Computed values

In the lab, AlSb (phase not stated) shows a band gap of 1.65 eV (77 K, indirect). r2SCAN predicts that wurtzite AlSb (P63mc) has a computed band gap of 1.38 eV.
r²SCANh gives Sr2TiSnO6 (Fm-3m) (1 + 1 superlattice) a computed band gap of 4.35 eV.
HSE06@PBE gives a free-standing 2D crystal of ordered HfNI0.5Br0.5 (bilayer, parallel stacking, I over Br) a computed band gap of 1.53 eV.
HSE06@PBE gives cubic perovskite cesium lead bromide a computed band gap of 2.26 eV.
PBE predicts that CsAgO (Cmcm, No. 63) has a computed band gap of 1.45 eV.
Experimentally, AgInSe2 (I-42d) has a band gap of 1.25 eV (chalcopyrite). PBEsol0 gives chalcopyrite silver indium selenide (I-42d, No. 122) a computed band gap of 1.47 eV.
LDA gives a free-standing 2D crystal of MoSSe (untwisted bilayer, S facing a hollow of the other layer) a computed band gap of 0.80 eV.
PBE0@PBE gives Cs2CdPbBr3Cl3 (R3m) (1 + 1 superlattice) a computed band gap of 3.67 eV.